DFT results

With r²SCAN+rVV10, we obtain for CH2O2F2·HF in P-1, No. 2 a ρ of 2.00 g/cc, an energy above the lowest-energy combination of other phases of 96 meV/atom and a cohesive energy (E_coh) of 4.05 eV/atom.
With r²SCAN+rVV10, we obtain for CsBiO2 in C2/c, No. 15 a ρ of 6.63 g/cc, an energy above the lowest-energy combination of other phases of -12 meV/atom and a cohesive energy (E_coh) of 3.76 eV/atom.
Calculations on Sm3Ni6Sb5 in P2_1/m, No. 11 with r²SCAN+rVV10 yield a ρ of 8.90 g/cc, an energy above the lowest-energy combination of other phases of -2 meV/atom and a density of states at the Fermi level of 0.49 per eV per atom.
Calculations on SnSb4As3 in R3m, No. 160 with r²SCAN yield a ρ of 6.10 g/cc, an energy above the lowest-energy combination of other phases of 21 meV/atom, a cohesive energy (E_coh) of 2.76 eV/atom and a density of states at the Fermi level of 0.25 per eV per atom.
With r²SCAN, we obtain for Fe3Ni in P4/mmm, No. 123 a ρ of 8.11 g/cc, an energy above the lowest-energy combination of other phases of 25 meV/atom and a density of states at the Fermi level of 0.56 per eV per atom.
Calculations on Rb4Zn9Sb14 in C2/c, No. 15 with HSE06 yield a ρ of 5.35 g/cc.
With r²SCAN, we obtain for tetragonal WSi2 in I4/mmm, No. 139 a ρ of 9.90 g/cc, an energy above the lowest-energy combination of other phases of -101 meV/atom, a cohesive energy (E_coh) of 6.08 eV/atom and a density of states at the Fermi level of 0.06 per eV per atom. In the lab, WSi2 (I4/mmm) shows a density of 9.86 g/cm³.
With r²SCAN, we obtain for RbNb3Se3 in P21/m a ρ of 5.44 g/cc, an energy above the lowest-energy combination of other phases of 15 meV/atom, a cohesive energy (E_coh) of 4.90 eV/atom and a density of states at the Fermi level of 0.44 per eV per atom.
Calculations on Sn4Bi3 in I-43d, No. 220 with r²SCAN+rVV10 yield a ρ of 8.72 g/cc, an energy above the lowest-energy combination of other phases of 138 meV/atom, a cohesive energy (E_coh) of 2.93 eV/atom and a density of states at the Fermi level of 0.51 per eV per atom.
Calculations on half-Heusler HfRhBi with r²SCAN+rVV10 yield a ρ of 12.70 g/cc, an energy above the lowest-energy combination of other phases of -102 meV/atom and a cohesive energy (E_coh) of 5.76 eV/atom.
Calculations on LaOSe in P-3m1, No. 164 with r²SCAN+rVV10 yield a ρ of 5.72 g/cc and a cohesive energy (E_coh) of 5.89 eV/atom.
Calculations on TiSiSe in P4/nmm, No. 129 with r²SCAN+rVV10 yield a ρ of 5.28 g/cc, an energy above the lowest-energy combination of other phases of -14 meV/atom, a cohesive energy (E_coh) of 5.12 eV/atom and a density of states at the Fermi level of 0.13 per eV per atom.